Simulation summary

1. VNiGa (P-6m2), (11-20) surface, 8.1 Å film: DFT (PBEsol) calculated band gap Eg 0.0 eV
2. Rh4Cu2Ag3 (Immm): DFT (r2SCAN) calculated band gap Eg 0.0 eV
3. NbRh₃ (Pm3̄m), (111)-oriented surface, d_slab = 8.9 Å: hybrid DFT (HSE06) calculated band gap Eg 0.0 eV
4. Cu4As (I4/m), (100) surface, 8.7 Å film: DFT (PBEsol) calculated band gap Eg 0.0 eV
5. Ba₂ZnSn (P2₁/m), (010)-oriented surface, d_slab = 9.6 Å: HISS calculated band gap Eg 0.4 eV
6. AgCl (P4₂/mnm), (110)-oriented surface, d_slab = 12.5 Å: HISS (remark: doubtful: the cells may differ in a second way, such as a distortion that only some of them made, so their differences needn't come from the stated change) calculated band gap Eg 3.4 eV [experiment: bulk AgCl (rock-salt, Fm-3m): band gap = 3.3 eV (indirect)]
7. Nb₆FeAs₂ (P6̄2m), (101̄0)-oriented surface, d_slab = 18.3 Å: r²SCAN+rVV10 calculated band gap Eg 0.0 eV
8. ScTaAu₈ (P4/m): hybrid DFT (HSE06) calculated band gap Eg 0.0 eV
9. Ir₅Pt (P4/mmm), (110)-oriented surface, d_slab = 7.7 Å: HISS calculated band gap Eg 0.0 eV
10. InGa₄AsSb₄ (Cm): hybrid DFT (HSE06) calculated band gap Eg 0.4 eV
11. Pd₅Ni (P4/mmm), (101)-oriented surface, d_slab = 5.3 Å: PBEsol+DMFT calculated band gap Eg 0.0 eV
12. Rh2O3(II)-type Fe₂O₃ (Pbcn), (100)-oriented surface, d_slab = 10.3 Å: hybrid DFT (HSE06) (remark: doubtful) calculated band gap Eg 0.5 eV [experiment: bulk Fe2O3 (R-3c): band gap = 2.1 eV (300 K)]
13. Pt₂NiCu₅ (R3m): optB88-vdW calculated band gap Eg 0.0 eV
14. TaV₂Si₆ (C222), (001)-oriented surface, d_slab = 6.4 Å: DFT (r2SCAN) calculated band gap Eg 0.0 eV
15. CaIn₃Bi₂ (C2/c), (001)-oriented surface, d_slab = 8.9 Å: DFT (PBEsol) calculated band gap Eg 0.0 eV
16. TaSn₂SSe₅ (Cm), 2D sheet, 1L nanosheet: HSE06+D3(BJ) calculated band gap Eg 0.0 eV